Computed values

ωB97X-D3(BJ) run on gaseous ZrCl3(dmae)⁻, doublet, anion of: trichloro(2-dimethylaminoethoxo)zirconium finished: minimum bond angle θ(Cl–Zr–N) = 82 degrees, θ_max(Cl–Zr–N) = 157 degrees, minimum bond angle θ(Cl–Zr–O) = 98 degrees, θ_max(Cl–Zr–O) = 144 degrees, angle subtended at Zr by N and O = 72 degrees
PBEsol on r²SCAN geometries run on InGaZnO4 (indium gallium zinc oxide), O knock-on, layered, Ga/Zn-ordered structure, axes b < a < c, bonded to 1 Ga and 3 In, 182-atom cell at 0 K, kicked about 3° off [100], 62° from pointing at a bonded neighbour, on a line that passes 0.9 Å from the In atom 3.9 Å ahead, one trajectory after a recoil of 14.3 eV (remark: not checked against measurements; may be off, as a trajectory didn't conserve energy well; may depend on the k-points and the cell's size) finished: trajectory maximum of E_pot − E_pot(perfect crystal) = 9.56 eV
DD-r²SCAN run on rhombohedral perovskite lanthanum aluminium oxide, complex of a Mg-on-Al substitution and a F-on-O substitution, in its lowest form at each charge (remark: rough, as the host's stress is far from linear; not checked against measurements) finished: relaxation volume for q = +2, EF at the VBM = 8.9 Å3, defect relaxation volume in charge state +2 at EF = E_CBM = 6.2 Å3
LDA on r²SCAN+rVV10 geometries run on a free-standing (101) film of 6 cation layers cut from tetragonal (P42/nmc) ZrO2, indexed on a 3.6 × 3.6 × 5.2 Å cell, bare, doped with 1 Y for Zr and 1 interstitial H per 45 Å² cell, dopants in the second cation layer (remark: not checked against measurements) finished: E_sol (bixbyite Y2O3 and H2O consumed, monoclinic ZrO2 released) = -0.414 eV per Y, change in vacuum-level discontinuity on dopant incorporation (surface near the dopants minus remote surface) = 0.29 eV
PBEsol (partly with r²SCAN force constants) + T-matrix and Boltzmann transport run on zincblende Ge0.5Si0.5 (F-43m), Co-on-Si substitution, ordered model, neutral, 1 unpaired electron, 1e20 defects/cm³ (remark: the same calculation in r2SCAN missed its lab check; leaves out scattering by the defect's spin or reorientation; rough, as its electronic state depends on the k-points; the real, disordered material conducts heat much less well) finished: κL (300 K, defect mass perturbation only) = 90.9 W m⁻¹ K⁻¹, κL (300 K, defect IFC perturbation only) = 32.2 W m⁻¹ K⁻¹
DFT-HSE06 run on hexagonal La2O3 (P-3m1), Si on La's site next to a vacancy of La, charge -1, spin 1/2, about C1 symmetry, nucleus: La with 7 O at 2.26 to 2.93 Å, 2.51 Å from the atom with the most spin (remark: this charge is never the stable one; the isotropic part lacks core polarization) finished: ¹³⁹La Fermi contact hyperfine coupling = -15.9 MHz, axial component T of the ¹³⁹La A-tensor (A∥ = a_iso + 2T) = 2.18 MHz
PBEsol ΔSCF on r²SCAN+rVV10 geometries run on clean Ge(100)-p(2×2) surface with asymmetric dimers, C atom (bonded to 3 H and N; one of 8 alike) of intact adsorbed Ti(NMe2)4, coverage 0.78 per nm² (remark: not checked against measurements) finished: ΔBE(C 1s) referenced to C with 3 H neighbors and one N neighbor in gaseous Ti(NMe2)4, 8-atom average = -0.19 eV
DFT-HSE06 run on As_Se in a penta-PdSe2 single layer without substrate (remark: such sites, shapes and spins missed their lab check) finished: N_↑ − N_↓ (q = -1) = 0.0 Bohr magnetons, distance from As to the nearest Se atom, charge state q = -1 = 2.42 Å, Bader charge on As (q = -1) = 0.22 e
DFT-PBEsol run on HfO2 (Pca2₁) doped with Ce at 6.25% of the cation sublattice, (001) film at +1% biaxial strain, one quasi-random Hf30Ce2O64 cell, uniform polarization reversal through the tetragonal structure (remark: not checked against measurements; the tetragonal structure is distorted) finished: ΔE between final and initial polarization states, E_final − E_initial, with dopants kept on their original sites = 2.8 meV per formula unit, c-axis spontaneous polarization, half the polarization change on switching = 48.5 μC/cm²
PBE0-D3(BJ) on r²SCAN+rVV10 geometries run on amorphous La2Hf2O7 network, reaction Hf-O + H2 → Hf-H + H-O of one molecule with one Hf-O bond, at one 1.98 Å bond picked for a low transition state, with the attacked Hf bonded to 6 O, and the leaving O to 1 Hf and 2 La at angles of 106° and 128° to the bond (remark: a learned potential made the glass) finished: calculated Γ-point band gap of the cell before the molecule is introduced = 6.05 eV, calculated band gap Eg of the simulation cell (Γ point, pre-reactive complex) = 6.09 eV
HSE06-D3(BJ)//r²SCAN+rVV10 run on otherwise adsorbate-free GaAs(110) surface, reaction Ga(C2H5)2* → GaC2H5* + H* + C2H4(g) (β-hydride elimination; the group's β H atom goes to a surface Ga atom that is three or more bonds from its site) at two bonded surface atoms (Ga-H and As-Ga(C2H5)2), 1.35 nm² cell (remark: not checked against measurements) finished: ΔE to the non-interacting products (reaction energy) = 1.57 eV, ΔE_rxn (adsorbed products, before desorption) = 0.92 eV, energy cost of desorbing the gaseous product from the surface = 0.64 eV
DFT-r2SCAN run on ZB indium monophosphide, complex of a P antisite on the In site and a C-on-P substitution, in its lowest form at each charge finished: lowest eigenvalue of the elastic dipole tensor in charge state -1, with the Fermi level at the VBM (positive for lattice expansion) = -11.8 eV, P2 (principal elastic dipole components ordered P1 ≤ P2 ≤ P3, positive = expansive), q = -1, EF = E_VBM = -11.5 eV, largest principal value of the elastic dipole tensor in charge state -1 with the Fermi level at the VBM (positive for lattice expansion) = -11.5 eV
HSE06 ΔSCF on r²SCAN+rVV10 geometries run on aminated (001) surface of monoclinic HfO2 with 3.8 bridging NH2 and 3.8 bridging OH groups per nm², O atom (in CO2; bonded to C, and to Hf of the surface) of reacted CO2 (turned into CH2NO2 (with NH2 from the slab, on Hf)), coverage 0.95 per nm² (remark: not checked against measurements; the surface is metastable, as it has a lower form; other products may be lower) finished: O 1s binding energy shift relative to O bonded to C in gas-phase CO2 = -4.98 eV
collision-limit rate theory on PBE0-D3(BJ)//ωB97X-D3(BJ) run on bimolecular gas-phase exchange TaH2(CH3)Cl2 + AlH3 → TaH3Cl2 + AlH2(CH3) (remark: not checked against measurements; no saddle was found, and the real rate may be far lower; the pair may be trapped as a complex) finished: log10 of an upper bound on the high-pressure-limit rate coefficient in cm³ molecule⁻¹ s⁻¹ at 100 °C = -9.4, log10 of an upper bound on the high-pressure-limit rate coefficient in cm³ molecule⁻¹ s⁻¹ at 200 °C = -9.3, log10 of an upper bound on the high-pressure-limit rate coefficient in cm³ molecule⁻¹ s⁻¹ at 300 °C = -9.3, log10 of an upper bound on the high-pressure-limit rate coefficient in cm³ molecule⁻¹ s⁻¹ at 400 °C = -9.3
transition-state theory on PBEsol with r²SCAN+rVV10's prefactor run on lone platinum adatom at a close-packed Pt(100) step (remark: the same calculation in r2SCAN+rVV10 missed its lab check on barriers; the prefactor is assumed, and may be tenfold off) finished: step-edge exchange rate per path for adatom descent at 25 °C = 8.9e-06 s⁻¹, step-edge exchange rate per path for adatom descent at 100 °C = 0.028 s⁻¹, step-edge exchange rate per path for adatom descent at 250 °C = 260 s⁻¹, step-edge exchange rate per path for adatom descent at 400 °C = 42000 s⁻¹
HSE06-D3(BJ)//r²SCAN+rVV10 run on (0001) surface of β-Si3N4 covered with NH2 (6.0 nm⁻²) and NH (6.0 nm⁻²), reaction N-Zr(NH2)(NMe2)2* + NH3 → N-Zr(NH2)2(NMe2)* + HNMe2 (co-reactant's ligand exchange; following N-H* + Zr(NMe2)4 → N-Zr(NMe2)3* + HNMe2 and then N-Zr(NMe2)3* + NH3 → N-Zr(NH2)(NMe2)2* + HNMe2; the grafted Zr is bonded to one NH and one NH2 of the surface), 1.50 nm² cell finished: calculated thin-slab band gap including surface states before the reaction = 4.07 eV, E_HOMO (slab, vs. vacuum, before reaction) = -5.15 eV, slab LUMO energy relative to vacuum before the reaction step = -1.08 eV, calculated thin-slab Eg at the TS including surface states = 3.96 eV, calculated thin-slab Eg including surface states after reaction and desorption of any gaseous byproduct = 4.08 eV, post-reaction HOMO level of the slab relative to E_vac (any gaseous by-product removed) = -4.95 eV
rev-vdW-DF2 run on AbC BcA-stacked HfSSe/HfSe2 heterobilayer with HfSSe on top, ordered Se-Hf-S from the bottom, sites lettered from the bottom, anions in capitals, strained to a common lattice (remark: not checked against measurements) finished: E_VBM − E_vac (top side) = -5.540 eV, conduction band minimum relative to the top vacuum level = -5.234 eV
DFT-HSE06 run on ZrSiO4 (zirconium(IV) silicate) (I4_1/amd), complex of a N-on-O substitution and a F-on-O substitution, in its lowest form at each charge (remark: its two charges lie on unlike sites or axes; not checked against measurements) finished: donor level (0/+1) above Ev = 2.09 eV, rate of change with pressure of ET − EV for the (+1/0) level = -4 meV/GPa, pressure coefficient of the energy separation from the (+1/0) level up to the CBM = 32 meV/GPa
DFT-PBEsol run on B diffusion along the coincident-site Rh(111)/Al2O3(0001) heterointerface (Al-terminated α-Al2O3), matched at 3:1 surface cells, rotated by 30°, Al2O3 strained by -2.2% and -2.2% (remark: the same calculation in r2SCAN missed its lab check; an idealized interface; the cell's two interfaces act on each other across the thin layer) finished: activation energy for migration of interstitial B along [-101] = 1.48 eV, activation energy for migration of interstitial B along [1-21] = 1.48 eV
ωB97M-V/SMD//B3LYP-D4 run on Zr–O bond cleavage in Zr(OH)3-OZr(OH)3 (a cluster model of ZrO2) by F⁻ in aqueous solution, 3 further explicit waters, etchant at 1 mol/L, a path on which the metal first binds the new group (remark: this method missed its lab check; the metal has fewer neighbors than in many solids, so may react far more easily than its film; the metal may hold too few waters; ωB97M-V's barriers on metals are below measured ones; forms with a further bridge, which can be much lower, were left out) finished: Gibbs energy of activation at 25 °C taken as the largest increase from the reactants or any preceding minimum = 53.6 kJ/mol
HISS run on interstitial H near the interface of amorphous Y2O3 on amorphous SiO2, 5.6 Å into the amorphous Y2O3 from interface 2, bonded to 1 O + 1 Y at charge +1, bonded to 4 Y at charge -2 (remark: one site in one model; shallow levels aren't counted; its depth differs with its charge) finished: stable charge state at the a-Y2O3 VBM = 1 e, q(EF = E_CBM), a-Y2O3 = -1 e
PBEsol on r²SCAN geometries run on HfC (hafnium(IV) carbide) (Fm-3m), Ru impurity, rich limits set by the pure elements or spontaneous vacancies, ignoring other compounds (remark: the same calculation in r2SCAN missed its lab check; this route is in doubt) finished: activation energy for Hf-vacancy-mediated diffusion at equilibrium under Hf-rich conditions, referenced to the most stable site = 11.40 eV, equilibrium Ea for Hf-vacancy-assisted diffusion from the ground-state site, C-rich = 10.18 eV
DFT-r2SCAN run on amorphous In-Ga-Zn oxide (In:Ga:Zn = 1:4:1), O atom (bonded to 3 Ga; 2.62 Å from the defect) at an O vacancy (charge +2; the missing O was bonded to 1 In and 2 Ga; nearest metals In at 1.8 Å, Ga at 2.2 Å, Ga at 2.5 Å, In at 3.2 Å and Ga at 3.5 Å) (remark: such values missed their lab check; a learned potential made the glass; includes a lasting rearrangement of the glass) finished: ¹⁷O quadrupolar coupling constant C_Q = 5.95 MHz, EFG asymmetry parameter η = 0.21
r²SCAN+rVV10 run on hydroxylated wurtzite ZnO(0001) surface with 5.6 OH per nm² in bridge sites, N atom (in C2H7GaNO; bonded to 2 C and Ga, and to Zn of the surface) of the adsorbed product of the step O-Ga(NMe2)2* + H2O → O-Ga(NMe2)(OH)* + HNMe2 (earlier: Ga(NMe2)3 monomer binds at O-H and loses NMe2 as HNMe2), coverage 0.92 per nm² (remark: the slab has an unscreened polarization field; the product may have lower forms) finished: bond length d(N-C) = 1.47 Å, bond length d(N-Ga) = 1.98 Å, adsorbate–surface N–Zn bond length = 2.03 Å, perpendicular height above the outermost heavy atom of the adsorbate-free substrate = 0.9 Å
LDA + Kubo-Greenwood on PBEsol geometries run on CuAl2 (copper dialuminide) (I4/mcm), random substitution of copper by platinum, 11.9 per 100 lattice sites, or 36% of the Cu sites, atoms at rest, averaged over directions finished: ρ0 = 16.2 uOhm cm, residual resistivity per unit defect concentration = 1.4 μΩ cm per % of sites
ωB97X-D3(BJ) run on gaseous Co(EtCp)F, name: (ethylcyclopentadienyl)fluorocobalt finished: zero-point energy = 3.888 eV
r²SCAN+rVV10//rev-vdW-DF2 run on CH3CHCH3 on Si/Ti-terminated Ti5Si3(0001) (remark: the same calculation in rev-vdW-DF2 missed its lab check; run without spin, with rev-vdW-DF2's change with spin added; the program warned about an electronic state) finished: formation energy w.r.t. CH4(g) + H2(g) = 0.54 eV
DFT-HSE06 run on N-vacancy defect near the interface between Al2O3 and Al0.25Ga0.75N(0001), 3.5 Å into the Al0.25Ga0.75N from interface 2, the N face, (000-1), of Al0.25Ga0.75N against Al2O3, at a site bonded to 4 Ga (remark: one site in one model; a metastable level; this method missed its lab check; includes rebonding) finished: vertical transition level relative to the valence band maximum of Al0.25Ga0.75N, q = +2 → +1 = 1.96 eV, structural relaxation energy after vertical charging, q = +2 to q = +1 = 1.05 eV, vertical transition level relative to the valence band maximum of Al0.25Ga0.75N, q = +1 → +2 = -0.12 eV, structural relaxation energy after vertical charging, q = +1 to q = +2 = 1.02 eV, mass-weighted displacement ΔQ between charge states +2 and +1 = 4.4 amu^½ Å
DFT-r2SCAN run on layered hexagonal AlN co-doped with 16.7 cat% Zn and 16.7 cat% Ti, held flat, clamped to the wurtzite phase's (0001) plane at +2% biaxial strain, one quasi-random Al32Zn8Ti8N48 cell (remark: not checked against measurements) finished: energy difference from the wurtzite film, E − E_film(wurtzite) = 208.1 meV per formula unit
RPBE//rev-vdW-DF2 run on RhCl3(ads) → RhCl2(ads) + Cl(ads) on Rh(111) at an O precoverage of 9.9 nm⁻², 1.01 nm² cell (remark: this method puts whole depositions too far uphill; the layer rearranges into a higher form than its reference, and a lower one may exist; the search may have missed a lower arrangement of the layer) finished: reaction energy relative to isolated adsorbed species, without coadsorbate interactions = 0.51 eV
DFT-r2SCAN run on amorphous form of In2O3, In atom (bonded to 5 O; to 6 O without the defect; 2.66 Å from the defect) at an O vacancy holding one H (charge +1; as H on metal; the missing O was bonded to 4 In; nearest metals In at 1.9 Å, In at 2.2 Å, In at 2.2 Å, In at 2.7 Å and In at 3.4 Å) (remark: such values missed their lab check, which had only other elements; a learned potential made the glass) finished: ¹¹⁵In NMR quadrupolar coupling parameter C_Q = 160 MHz, EFG asymmetry parameter η = 0.31
HSE06 ΔSCF on r²SCAN geometries run on amorphous phase of In-Ga-Zn-O with 5:1:3 cation stoichiometry, In atom (with a share of the trapped electrons; neighbours O at 2.16, 2.23, 2.24, 2.25 and 2.52 Å; nearest metal Zn at 2.75 Å; 2.0 Å from the defect) at an O vacancy (charge 0; the missing O was bonded to 3 In and 1 Zn; nearest metals Zn at 1.7 Å, In at 2.0 Å, In at 2.2 Å, In at 2.8 Å and Zn at 3.0 Å) (remark: not checked against measurements; a learned potential made the glass; it may ionize in a larger cell) finished: core-electron binding energy shift ΔCEBE of In 3d from the In mean in the defect-free film = -0.69 eV